We ran r2SCAN on Cu<sub>2</sub>ZnMn<sub>5</sub>Te<sub>8</sub> [P-4m2] and found that its formation enthalpy is -0.42 eV/atom.